Cs3Nd2HoTe6 in C2/m by r2SCAN+rVV10 => m_e* along b 0.42 m₀, effective mass of electrons along the crystallographic a axis 0.42 m₀, out-of-plane (⊥ ab) electron effective mass m* 0.63 m₀
BaBi7Ti6O24 in P1 by r²SCAN => m_e* (12° from a*) 1.5 m₀, conduction-band effective mass at 12° to the b direction 2.9 m₀
YAcF₆ in P4₂/m, #84 by r²SCAN => electron effective mass in the ab plane 0.59 m₀, c-axis electron effective mass 0.70 m₀
Rb₃PuSb₂Te₆ in C2/m, #12 by r2SCAN+rVV10 => m_e* along b 8.1 m₀, effective mass of electrons along the crystallographic a axis 25 m₀
Na5SrCl7 in Cmcm by r²SCAN => effective mass of electrons along the crystallographic a axis 0.42 m₀, c-axis electron effective mass 0.54 m₀, m_e* along b 0.55 m₀
FeBr₂ in C2/m, #12 by r2SCAN+U+rVV10 => m_e* along b 0.75 m₀, effective mass of electrons along the crystallographic a axis 6.2 m₀
LaZr₉O₂₀ in P1, #1 by r²SCAN => electron effective mass at 6° from [11̄0] 5.3 m₀, electron effective mass at 13° from [111] 21 m₀, electron effective mass at 4° from [111̄] 34 m₀
C₁₄H₁₆CdN₂O₆ in P2₁/c, #14 by r2SCAN+rVV10 => m_e* (8° from a*) 9.5 m₀, m_e* along b 28 m₀, electron effective mass along a direction 8° from [001] 30 m₀
Rb₄AgBr₅ in I4, #79 by r2SCAN+rVV10 => electron effective mass in the ab plane 0.41 m₀, c-axis electron effective mass 0.42 m₀
Cs₂RbLaF₆ in P2₁/c, #14 by r²SCAN => electron effective mass along a direction 4° from the reciprocal axis c* 0.50 m₀, m_e* along b 0.51 m₀, electron effective mass in a direction tilted 4 degrees from the a axis 0.52 m₀
Ag2OsCl4F2 in C2/m by r2SCAN+rVV10 => m_e* along b 7.5 m₀, electron effective mass at 24° from [101̄] 8.1 m₀, electron effective mass at 10° from [101] 22 m₀
NaRuO₂F₂ in P2₁/c, #14 by r²SCAN => c-axis electron effective mass 0.37 m₀, m_e* along b 11 m₀
ThI2Cl2 in C2/m by r2SCAN+rVV10 => electron effective mass in a direction tilted 14 degrees from the a axis 4.7 m₀, m_e* along b 6.9 m₀, electron effective mass along a direction 14° from the reciprocal axis c* 8.8 m₀
monoclinic LiV₂(PO₄)₃ by r2SCAN+U => m_e* (27° from a*) 8.1 m₀, m_e* along b 20 m₀, electron effective mass at 7° from [101̄] 20 m₀
C₆H₆CdN₁₀O₂S in P1̄, #2 by r2SCAN+rVV10 => electron effective mass along a direction 10° from [001] 3.3 m₀, electron effective mass at 25° from [11̄0] 14 m₀, electron effective mass at 19° from [110] 26 m₀
ScVO₄ in Cmcm, #63 by r²SCAN => effective mass of electrons along the crystallographic a axis 0.80 m₀, m_e* along b 1.3 m₀, c-axis electron effective mass 2.4 m₀
CsTl₂Mn₃Cl₉ in R3̄m, #166 by r2SCAN+U+rVV10 => electron effective mass in the ab plane 0.68 m₀, c-axis electron effective mass 1.0 m₀
CaErInCl6 in P-31c by r2SCAN+rVV10 => electron effective mass in the ab plane 1.8 m₀, c-axis electron effective mass 1.0 m₀
SrScO(AsO4) in C2/c by r²SCAN => m_e* (15° from a*) 0.48 m₀, m_e* along b 0.49 m₀, electron effective mass along a direction 15° from [001] 0.64 m₀
Pb₂MgCl₆ in P4₂/mnm, #136 by r2SCAN+rVV10 => electron effective mass in the ab plane 1.4 m₀, c-axis electron effective mass 0.74 m₀
BaGa2SiO6 in C2/c by r²SCAN => electron effective mass along a direction 2° from [001] 0.37 m₀, m_e* (2° from a*) 0.49 m₀, m_e* along b 0.51 m₀
BaH₂At in Fmmm, #69 by r2SCAN+rVV10 => effective mass of electrons along the crystallographic a axis 0.42 m₀, m_e* along b 0.43 m₀, c-axis electron effective mass 11 m₀
CeCuOTe in P2₁/m, #11 by r²SCAN => m_e* along b 0.87 m₀, effective mass of electrons along the crystallographic a axis 0.90 m₀, c-axis electron effective mass 32 m₀
AcCo2PaO6 in R-3 by r2SCAN+U => electron effective mass in the ab plane 4.8 m₀, c-axis electron effective mass 5.4 m₀
Rb₂PbIn₂O₆ in C2/m, #12 by r²SCAN => m_e* along b 0.34 m₀, electron effective mass in a direction tilted 5 degrees from the a axis 0.35 m₀, electron effective mass along a direction 5° from the reciprocal axis c* 0.53 m₀
Li₃TbY₂Se₆ in C2/m, #12 by r²SCAN => m_e* along b 0.42 m₀, effective mass of electrons along the crystallographic a axis 0.43 m₀, out-of-plane (⊥ ab) electron effective mass m* 0.55 m₀
YCuS₂ in Pnma, #62 by r²SCAN => m_e* along b 0.37 m₀, c-axis electron effective mass 3.2 m₀, effective mass of electrons along the crystallographic a axis 4.6 m₀
Ba₈PtSi₂O₁₄ in C2/m, #12 by r²SCAN => c-axis electron effective mass 1.8 m₀, m_e* (⊥ bc) 16 m₀
Rb2GdYO4 in P-3m1 by r²SCAN => electron effective mass in the ab plane 0.68 m₀, c-axis electron effective mass 0.96 m₀
ScAsTe in Pnma, #62 by r²SCAN => effective mass of electrons along the crystallographic a axis 0.40 m₀, m_e* along b 0.40 m₀, c-axis electron effective mass 0.42 m₀
Ba2B2O5 in P21/c by r²SCAN => out-of-plane (⊥ ab) electron effective mass m* 0.52 m₀, m_e* along b 0.56 m₀, effective mass of electrons along the crystallographic a axis 0.61 m₀
Rb2CoS2 in Ibam by r2SCAN+rVV10 => c-axis electron effective mass 4.1 m₀, effective mass of electrons along the crystallographic a axis 46 m₀